With ωB97M-V/SMD//B3LYP-D4 with 12 explicit outer waters, we obtain for the dication [Al(H2PO2)(H2O)5]²⁺ in water (octahedral, singlet, ligand bound by 1 O; ligand, in any protonation state: hypophosphite) a total intrinsic atomic orbital charge on the outer waters of 0.68 e.
Calculations on HCl adsorbed on bare α-Al2O3(0001) (coverage 0.73 per nm², reacted: split into Cl (on Al) and H (on O), 1 Cl-H bond opened) with RPBE-D3//r2SCAN+rVV10 (remark: not checked against measurements) yield a reactive adsorption energy from the gas (negative if exothermic) of -2.14 eV.
Calculations on LiCaSn (P-6m2) (structure optimized with r2SCAN) with r2SCAN with spin–orbit coupling + Boltzmann transport with a constant mean free path (remark: the same calculation in r2SCAN missed its lab check) yield an ordinary weak-field Hall coefficient at 295 K (negative if electron-like) (field along a) of 15.5 ×10⁻¹⁰ m³/C, an ordinary weak-field Hall coefficient at 295 K (negative if electron-like) (field along c) of 15.1 ×10⁻¹⁰ m³/C and an ordinary weak-field Hall coefficient at 295 K (negative if electron-like) (averaged over directions) of 15.4 ×10⁻¹⁰ m³/C.
Calculations on NMe2Pr adsorbed on bare Cu(111) (coverage 1.14 per nm², intact) with r2SCAN+rVV10 yield a shortest bond from adsorbate N to surface Cu of 2.23 Å, a largest change in C-N bond length on adsorption of 0.028 Å and a largest change in C-H bond length on adsorption of 0.013 Å.